Calculated properties

SrO2 (Immm), +2% uniaxial strain along [100] / MACE-MPA-0+D3(BJ) (machine-learned potential) / energy relative to the unstrained structure 1.772 meV per atom / uniaxial normal stress (compression negative) 1.840 GPa